{"compound": "Si(100)-(2×1) with two H per dimer, one on each dimer atom", "system": "reaction Si-H* + AcOH → Si-OAc* + H2 (AcOH = acetic acid), cell footprint 1.18 nm², gas pressure set to 10 Pa", "method": "transition-state theory on r²SCAN+rVV10", "remark": "this method missed its lab check on sticking probabilities", "Arrhenius activation energy of the reaction from the adsorbed state at 250 °C [eV]": 0.98, "log10(A / s⁻¹) for the reaction from the adsorbed state at 250 °C": 11.8, "log10 k_fwd (k_fwd in s⁻¹, adsorbed reactant) at 250 °C": 2.4, "log10 kr (reverse reaction, kr in s⁻¹) at 250 °C": -4.5, "log10 of the reactive sticking coefficient at 250 °C": -11.0}
{"compound": "Mo(110) (clean surface)", "system": "reaction Si(nBu)(OH)3 → C4H11O3Si* + H* (by O-H scission; Si(nBu)(OH)3 = butyltrihydroxysilane), 1.12 nm² periodic slab model", "method": "RPBE//r²SCAN+rVV10", "remark": "not checked against measurements", "annealed-surface reaction energy, separated reactants to adsorbed products [eV]": -1.35}